Simulation summary

1. FeCo2 in P-3m1, (11-20) surface, 3.7 Å film: DFT-PBEsol net magnetization 2.12 Bohr magnetons per atom